According to transition-state theory on rev-vdW-DF2//r2SCAN+rVV10, the reaction Hf-N-H* + WF6 → Hf-N-WF5* + HF (next cycle's ligand exchange; following N-H* + HfCl4 → N-HfCl3* + HCl and then N-HfCl3* + NH3 → N-HfCl2(NH2)* + HCl and then N-HfCl2(NH2)* + NH3 → N-HfCl(NH2)2* + HCl and then N-HfCl(NH2)2* + NH3 → N-Hf(NH2)3* + HCl; the grafted Hf is bonded to one N and two NH2 of the surface) on β-Si3N4(0001) with 6.0 NH2 and 6.0 NH per nm² (1.50 nm² cell) (remark: r2SCAN+rVV10 missed its lab check on barriers; other bonds change too) has a log k (base 10, s⁻¹) relative to an intermediate as the starting state, T = 100 °C of 3.0, a log k (base 10, s⁻¹) relative to an intermediate as the starting state, T = 200 °C of 5.2, a log k (base 10, s⁻¹) relative to an intermediate as the starting state, T = 300 °C of 6.7 and a log k (base 10, s⁻¹) relative to an intermediate as the starting state, T = 400 °C of 7.7.
According to transition-state theory on RPBE//r2SCAN+rVV10, the reaction BH* → B* + H* (decomposition of an adsorbed fragment; the group's H moves to a surface Ge atom that is two bonds from its site) bridging the two atoms of one dimer (Ge and Ge) on otherwise bare Ge(001)-(2×1) (cell cross-section 2.56 nm² parallel to the surface) (remark: r2SCAN+rVV10 missed its lab check on barriers) has a log10 of k in 1/s for the activated step at a temperature of 300 °C of -0.8, a log10 of k in 1/s for the activated step at a temperature of 400 °C of 1.3 and a log10 of k in 1/s for the activated step at a temperature of 500 °C of 2.9.